compound	symmetry	system	functional	remark	result
BN	F-43m	Ti on B's site, charge +1	r²SCAN	-	d_Ti–N (4 nearest N) 1.81 Å; spring constant along the Ti–N axis for each of the 4 nearest N atoms 26.7 eV/Å²
β-Si$_3$N$_4$	-	Ti at the Si position, neutral charge state	PBEsol	its small supercell probably lowers the symmetry	d_Ti–N (3 nearest N) 1.88 Å; spring constant along the Ti–N axis for each of the 3 nearest N atoms 16.7 eV/Å²; separation between titanium and its 4th closest neighboring nitrogen atom 1.89 Å; spring constant along the line from titanium to the 4th closest nitrogen atom 15.5 eV/Å²